Simulation summary

Zr2MoB6 (P6/mmm) by SevenNet-0 (machine-learned potential) => shear modulus (VRH average) 97.75 GPa, isotropic Young's modulus in the Voigt–Reuss–Hill (VRH) scheme 259.6 GPa, elastic stiffness constant C11 419.6 GPa, elastic stiffness constant C12 194.5 GPa, elastic stiffness constant C13 188.7 GPa, elastic stiffness constant C33 308.8 GPa
Hg2Te3Zn (I-4m2) by DFT-PBEsol => shear modulus (VRH average) 16.49 GPa, isotropic Young's modulus in the Voigt–Reuss–Hill (VRH) scheme 44.03 GPa, elastic stiffness constant C11 70.27 GPa, elastic stiffness constant C12 24.98 GPa, elastic stiffness constant C13 37.89 GPa, elastic stiffness constant C33 58.01 GPa